Computed values

compound  symmetry  system  method  remark  result
Cu2HgSnS4  I-42m  +2% uniaxial strain along [110]  r²SCAN  -  strain averaged over the two transverse directions -0.654 %
Zr3Bi2  R-3m  -  PBEsol  -  bulk elastic modulus 80 GPa
Au2CaSiSe2Te2  C2  -  HSE06  doubtful: the cell's symmetry or starting geometry may have kept it from a lower structure  computed bandgap 0.79 eV
CuI  C2/m  -  HSE06+D3(BJ)  -  wavenumber of the lowest-lying optical phonon at the Brillouin zone centre (negative if imaginary) -63.17 cm^-1